Calculated properties

formula  space group  case  theory  remark  result
the aqueous cleavage of the Si-Si bond of SiF-Si at a corner of a ten-atom cage cut from silicon and capped with H, as on a (111) face (a cluster model of silicon) by HF2⁻ with NH4⁺  -  3 further explicit waters, etchant at 1 mol/L, its parts already together, associative path  LC-ωPBE-D3(BJ)/SMD//B3LYP-D4  this method missed its lab check; no saddle was found, so a constrained structure stands in for it  Gibbs free energy of TS2 (Si–Si bond cleavage) relative to the separated reactants at 25 °C 108.0 kJ/mol
amorphous phase of In-Ga-Zn-O with 1:3:2 cation stoichiometry  -  O atom (of those within 4 Å) whose 1s level changes most at interstitial H (charge -1)  HSE06 ΔSCF on r2SCAN geometries  not checked against measurements; a learned potential made the glass; without the cell's charged background, about 0.2 eV higher per unit of positive charge; some sites aren't minima in HSE06; some sites include a lasting rearrangement of the glass; most sites probably have a lower form  site-averaged O 1s CLS in 1 In + 1 Ga + 1 Zn coordination (6 sites, site BE minus mean O BE in the defect-free film) -0.75 eV; site-averaged O 1s CLS in 1 In + 1 Ga + 2 Zn coordination (4 sites, site BE minus mean O BE in the defect-free film) -0.51 eV
amorphous phase of In-Ga-Zn-O with 2:3:1 cation stoichiometry  -  In atom (bonded to 6 O; 3.29 Å from the defect) at interstitial H (charge -1; as H on metal; nearest metals Zn at 1.7 Å, Ga at 2.0 Å, In at 2.2 Å, In at 2.3 Å and Zn at 2.9 Å)  r²SCAN  not checked against measurements; a learned potential made the glass; usually not the lowest form at this charge; without the cell's charged background, about 0.2 eV higher per unit of positive charge; with the core hole its sign may differ  ΔEB(In 1s, initial state) with respect to the pristine-film In average -0.37 eV; initial-state indium 1s core-electron binding energy minus that of the same atom without the defect -0.13 eV
α-quartz SiO2(10-10) with 7.6 vicinal silanols per nm²  -  etch step (*O)2SiF2 + H2O(g) → (*O)SiF2(OH) + *OH (H2O breaking the Si-O back bond; once the site has reacted with 1 HF), in-plane cell area of 1.31 nm²  transition-state theory on HSE06-D3(BJ)//r2SCAN+rVV10 with a CCSD(T) cluster correction  r2SCAN+rVV10 missed its lab check on barriers; a higher saddle may lie on the way  log₁₀ of the barrier-crossing rate (s⁻¹ per free site) from the gas phase at 25 °C and 1 Torr -12.0; log₁₀ of the barrier-crossing rate (s⁻¹ per free site) from the gas phase at 250 °C and 1 Torr -6.3; log₁₀ of the barrier-crossing rate (s⁻¹ per free site) from the gas phase at 600 °C and 1 Torr -3.1; log10 of the forward rate constant (s⁻¹) at 25 °C, starting from the adsorbed reactant -11.6; log10 of the forward rate constant (s⁻¹) at 250 °C, starting from the adsorbed reactant -1.6; log10 of the forward rate constant (s⁻¹) at 600 °C, starting from the adsorbed reactant 3.7
alpha-aluminum oxide  -  lanthanum-zirconium pair (LaAl–ZrAl), charge +1, atom: O with 2 Al at 1.86 to 1.87 Å, 1 Zr at 2.09 Å and 1 La at 2.54 Å, 2.1 Å from the defect  r2SCAN ΔSCF  such values missed their lab check  EB(O 1s) − EB(O 1s, perfect crystal) -0.09 eV; initial-state component of the oxygen 1s XPS chemical shift, referenced to the defect-free host 0.33 eV; final-state contribution to the O 1s core-level shift relative to the perfect crystal -0.42 eV
gaseous SeMe(NEt2)  -  name: (diethylamido)(methyl)selenium  binary-encounter-Bethe (BEB) theory on Hartree-Fock orbitals with an ωB97M-V threshold  not checked against measurements  incident electron energy at maximum ionization cross section 72 eV
Li migration along the Σ5 (210)[001] symmetric tilt grain boundary in fcc Rh  -  -  r²SCAN  this method missed its lab check  segregation energy relative to the most stable site in bulk Rh (negative = favourable) -0.21 eV
Co(0001) (clean surface)  -  ordered monolayer of the carboxylic acid C12H24O3 (R-COOH → RCOO* + ½ H2, R = 11-hydroxyundecyl), molecules packed at 5.44 per nm², 2 to a cell  rev-vdW-DF2  this kind of calculation missed its lab check; such changes were mostly too negative  WF shift vs. uncoated substrate -1.13 eV
the reaction Cu(dmap)2* → Cu(CH3N(CH3)CH2C(CH3)O)(dmap)* + H* on Al/Cu-terminated θ-CuAl2(101)  -  dmap: 1-dimethylamino-2-propoxide  harmonic transition-state theory on optB88-vdW//rev-vdW-DF2  the same calculation in rev-vdW-DF2 missed its lab check on barriers; a bond is so stretched that an adsorbate may be little more than its pieces; the barrier may be far too high, as the path may not begin at the reactant's lowest pose; it probably has a faster way to split  log10 of the forward rate coefficient in s⁻¹ at 200 °C -1.5; log10 of the forward rate coefficient in s⁻¹ at 300 °C 1.1; log10 of the forward rate coefficient in s⁻¹ at 400 °C 3.0; log10(k_rev/s⁻¹) at 300 °C, per site at unit coverages 6.8
Al2O3 on Si(001)  -  O atom (bonded to 3 Al at 1.85 to 1.96 Å; 2.8 Å from the defect's centre; 6.0 Å into the amorphous Al2O3 from the interface) at an O vacancy (charge 0; 3.8 Å into the amorphous Al2O3 from the interface) in a stack  HSE06 ΔSCF  atoms' shifts narrowly missed their lab check; one small model of the interface; includes a wider rearrangement of the stack  change in the same atom's O 1s binding energy on introducing the defect 0.46 eV
one additional Cl atom incorporated in an amorphous Ta4N matrix  -  lowest-energy site, averaged over cells  r²SCAN  a most stable site has a host atom moved to another place, and a lower one may have been missed; a learned potential made the glass  Cl–host nearest-neighbor distance 2.44 Å; CN(Cl) 5.7
subsurface interstitial N under the Si/Ti-terminated TiSi(210) surface  -  axes b < c < a, the most weakly bound atom of an adsorbed layer of 5.1 N atoms/nm² (5 per cell), with the others left on the surface, most stable site 2.15 to 4.3 Å deep  rev-vdW-DF2  -  frequency ν of the softest of the three localized N modes with the host held fixed 269 cm⁻¹; intermediate frequency among the three frozen-host vibrational modes of the nitrogen atom 383 cm⁻¹; N vibrational frequency (highest of three modes, frozen lattice) 638 cm⁻¹
tungsten (W)  Im-3m, no. 229  step edge parallel to [0-11] (vicinal tilt toward (100)) between (211) terraces, obtained from the unreconstructed stepped (411) surface with single-layer steps and 4.6 Å terraces  r2SCAN+rVV10 on rescaled PBEsol geometries  this method missed its lab check; depends on the convention for the terraces' area, here their perpendicular projection  step energy per repeat unit along the edge 638 meV; E_step per unit length 142.3 meV/Å
cubic diamond (carbon)  -  substitutional mercury dopant (HgC), 0 charge state, total spin 1, close to C2v  DD-PBE0 on HSE06 geometries  -  total spin population on the C atoms 1.71 electrons; total spin population on the Hg atoms 0.29 electrons
Co(acac)3 adsorbed on Co/Si-terminated CoSi(100) precovered with 3.8 I per nm²  -  1.56 nm² cell, acac: acetylacetonate  RPBE//rev-vdW-DF2  the same calculation in rev-vdW-DF2 missed its lab check on clean surfaces; the search may have missed a lower arrangement of the layer  ΔE_ads (negative for stable adsorption) 2.51 eV; weakening of adsorption relative to the clean surface (positive if weaker) 1.71 eV
Ce-doped polar orthorhombic Hf0.5Zr0.5O2 (Pca2₁) with Ce on 12.5% of cation sites  -  (111)-oriented film at 0% epitaxial strain, biaxial, one Hf14Zr14Ce4O64 special quasirandom structure, uniform switching in which polar layers become spacers and vice versa  r2SCAN+rVV10  not checked against measurements  activation barrier for ferroelectric switching 39.9 meV per formula unit; energy of the switched state relative to the initial state, with the dopant sites unchanged 5.1 meV per formula unit; switched charge density along c divided by two (Ps) 48.0 μC/cm2; out-of-plane Ps 28.0 μC/cm2
SiC  F-43m  Si vacancy at the C core of the Lomer edge dislocation, Burgers vector 1/2⟨110⟩, line along ⟨110⟩, glide plane (001), core structure: 5/7 ring, one defect per 12.3 Å of line  r²SCAN  the crystal between the cell's cores is strongly sheared; a neighbour fills the vacancy at the core or in the bulk  separation between the most favourable binding site and the centre of the dislocation core in charge state +1 0.9 Å
bare β-Si3N4 (0001) surface  -  F atom (in F3W; bonded to W; one of 2 alike) of the adsorbed product of the step WF5* → WF4* + F* (earlier: WF6 dissociates at its bond to F), adsorbate coverage of 0.67 per nm²  r2SCAN ΔSCF on r2SCAN+rVV10 geometries  not checked against measurements; the surface is metastable, as it has a lower form; the product may have lower forms  initial-state contribution to the F 1s core-level shift relative to F bonded to W in gas-phase WF6 -1.84 eV
bare Ta(110)  -  surface Ta atom (bonded to 10 Ta, and to In of the adsorbate; level with the adsorbate-free surface's top heavy atom; one of 3 alike) beside reacted InMe3 (split into CH3In (on Ta) and 2 × CH3 (on Ta)), coverage 0.81 per nm²  PBEsol ΔSCF on r2SCAN+rVV10 geometries  its lab check passed, but had no case like this; other products may be lower  Ta 4f7/2 core-level binding energy (CLBE, Fermi-level reference, aligned to one measured peak) 21.85 eV; tantalum 4f7/2 core-electron binding energy shift (ΔCEBE) from the same level in the substrate 0.28 eV
gas-phase reaction of HfCl4 with (CH3)2NNH2 to form Hf(CH3N(CH3)NH)Cl3 by proton transfer and HCl elimination  -  -  PW6B95-D3(BJ)//ωB97X-D3(BJ)  the same calculation in ωB97M-V missed its lab check on activation energies; the saddle lies below the separated products  298 K activation enthalpy for the singlet channel measured from the separated-reactant asymptote 10.8 kJ/mol
OH-terminated amorphous InGaZnO4 (6.9 OH nm⁻²)  -  N atom (in C12H33N4Zr; bonded to 2 C and Zr, and to Ga of the surface) of reacted Zr(NEtMe)4 (turned into C12H33N4Zr (with H from the slab, on Ga and O)), adsorbate coverage of 0.43 per nm²  PBEsol ΔSCF on r2SCAN+rVV10 geometries  not checked against measurements; one small patch, and a learned potential made the glass; the surface is metastable, as it has a lower form; other products may be lower  N 1s core-level shift with respect to N bound to 2 C and Zr in gaseous Zr(NEtMe)4 0.28 eV
a-InGaO (In:Ga = 2:1)  -  O atom (bonded to 2 In and 1 Ga; 1.52 Å from the defect) at an O vacancy holding two H (charge +2; as one H on metal and a hydroxyl; the missing O was bonded to 1 In and 2 Ga; nearest metals Ga at 1.8 Å, Ga at 2.0 Å, In at 2.6 Å, In at 3.3 Å and In at 3.3 Å)  r²SCAN  not checked against measurements; a learned potential made the glass; includes a lasting rearrangement of the glass; without the cell's charged background, about 0.2 eV higher per unit of positive charge; with the core hole its sign may differ  ΔEB(O 1s, initial state) with respect to the pristine-film O average 0.41 eV; initial-state oxygen 1s core-electron binding energy minus that of the same atom without the defect 0.47 eV
InCp + CH3SH → In(CH3S) + CpH (gas phase)  -  -  PBE0-D3(BJ)//ωB97X-D3(BJ)  the same calculation in ωB97M-V missed its lab check on activation energies; the saddle lies below the separated products  298 K activation enthalpy for the singlet channel measured from the separated-reactant asymptote 37.3 kJ/mol
reaction TiCl4* + H* → TiCl3* + HCl* on Al-terminated γ-TiAl(110) precovered with 8.8 H per nm²  -  A = 1.37 nm²  optB88-vdW//rev-vdW-DF2  the same calculation in rev-vdW-DF2 missed its lab check on clean surfaces' barriers; the barrier may be too high, as the path starts above the reactants' lowest state; the layer rearranges into a higher form than its reference, and a lower one may exist; only an estimate, as no saddle converged  barrier height from the separately adsorbed reactants 2.59 eV; change in transition-state energy from the clean surface, with both energies relative to the gas 0.50 eV
bare anatase TiO2(101)  -  reaction ZnEt* → Zn* + Et* (further dissociation; following ZnEt2 → ZnEt* + Et*; the grafted Zn is bonded to two O of the surface), 1.16 nm² cell  r2SCAN+rVV10  not checked against measurements  energy of the products relative to the reactants 1.37 eV; ΔEr to the product at the lowest-energy site found 1.24 eV
Sn(NMe2)4 adsorbed on a free monolayer of WS2  -  coverage 0.72 per nm², intact  r2SCAN+rVV10  -  slab deformation energy 0.00 eV; energy cost of distorting the adsorbate from its free geometry to its adsorbed geometry 0.14 eV; adsorbate-surface interaction energy relative to the deformed fragments -0.86 eV; Ec^nl contribution to E_ads -0.65 eV
hydroxylated m-HfO2(-111) surface with 2.3 nm⁻² terminal OH, 2.3 nm⁻² bridging OH and 2.3 nm⁻² H2O  -  reaction O-H* + Hf(NEtMe)4 → O-Hf(NEtMe)3* + HNEtMe (first ligand exchange), simulation cell of area 1.31 nm²  r2SCAN+rVV10  includes a rearrangement of the surface; other bonds change too  ΔE_ZPE for reactant adsorption before reaction -0.01 eV
amorphous Al2O3 on amorphous InGaZnO4  -  Al atom (bonded to 3 O at 1.70 to 1.78 Å and 1 F at 1.76 Å; bonded to the added F; 2.0 Å into the amorphous Al2O3 from the interface) at an O vacancy with added H and F (charge +2; 0.1 Å into the amorphous Al2O3 from the interface) in a stack  HSE06 ΔSCF  atoms' shifts narrowly missed their lab check; one small model of the interface; includes a wider rearrangement of the stack; the frozen core made Al's shifts 12% off in test molecules  change in the same atom's Al 2p binding energy on introducing the defect 0.82 eV
a-InZnO (In:Zn = 1:2)  -  Zn atom (bonded to 4 O; to 5 O without the defect; 3.97 Å from the defect) at interstitial H (charge -1; as H on metal; nearest metals In at 1.8 Å, Zn at 1.9 Å, Zn at 2.1 Å, In at 2.9 Å and In at 2.9 Å)  LAK on r2SCAN geometries  such values missed their lab check; a learned potential made the glass; usually not the lowest form at this charge  nuclear quadrupole coupling constant C_Q of ⁶⁷Zn -22.1 MHz
single Ru adatom at a B step (with a triangular microfacet) of Ru(0001), with Ni in every third edge site  -  -  GGA-PBEsol  the same calculation in r2SCAN+rVV10 missed its lab check on barriers; a lower route may have been missed; functionals disagree on its spin; the added element's arrangement is assumed  diffusion barrier for hops on the terrace above the step 0.718 eV; migration barrier along the step bottom, by hopping 0.745 eV
Au(111) (clean surface)  -  ordered monolayer of the carboxylic acid C12H24O3 (R-COOH → RCOO* + ½ H2, R = 11-hydroxyundecyl), molecules packed at 5.49 per nm², 2 to a cell  rev-vdW-DF2  without the herringbone reconstruction  gauche defect count of the molecular tails 0 per cell; average number of bonds anchoring the adsorbate to the surface 2 per molecule; mean bond length between adsorbate O and surface Au 2.23 Å
interstitial O near the β-Ga2O3(-201)/a-Al2O3 interface  -  0.7 Å into the β-Ga2O3 from interface 1, bonded to 3 Ga at charge +1, bonded to 3 Ga at charge -2  HSE06  one site in one model; a metastable level; the defect moves or rebonds away from this site; its depth differs with its charge; this method missed its lab check; includes rebonding  vertical level above valence band of β-Ga2O3 (charge -1 to 0) 0.75 eV; relaxation energy after the vertical transition from charge -1 to 0 3.13 eV; ΔQ (0/-1) 14.9 amu^½ Å